First-principles data

According to r²SCAN+rVV10, monoclinic La2O(CN2)2 (C2/c, No. 15) has an E_form of -1.52 eV atom⁻¹.